Compound  System  Functional  Remark  Result
bare (0001) surface of α-Al2O3  surface Al atom (bonded to 2 O, and to 2 F of the adsorbate; 0.9 Å above the adsorbate-free surface's top heavy atom) beside the adsorbed product of the step MoF6 → MoF5* + F*, adsorbed at a surface density of 0.73 × 10¹⁴ per cm²  r2SCAN ΔSCF on r2SCAN+rVV10 geometries  its lab check passed, but had no case like this; its calibration, in a metal, may not carry over; the product may have lower forms  Al 2p3/2 binding energy (referenced to the vacuum level of the adsorbate-free surface, calibrated to one measured line) 78.85 eV
clean NiAl(110) surface  surface Al atom (bonded to 6 Ni and 4 Al, and to C of the adsorbate; level with the adsorbate-free surface's top heavy atom) beside reacted ZnMe2 (split into CH3Zn (on Al and Ni) and CH3 (on Al and Ni)), adsorbed at a surface density of 1.08 × 10¹⁴ per cm²  RPBE ΔSCF on r2SCAN+rVV10 geometries  its lab check passed, but had no case like this; its calibration, in a metal, may not carry over; other products may be lower  Al 2p3/2 core-electron binding energy (CEBE) from EF on a scale anchored to one measured line 72.76 eV